fcc Ir Σ3(112)[11̄0] symmetric tilt GB with W solute, 1.38 solute atoms per nm² / DFT (PBEsol) (remark: the same calculation in r2SCAN missed its lab check; the solute's site lies off the boundary plane) / segregation energy at the most stable site, relative to the most stable site in bulk Ir (negative = bound): 0.08 eV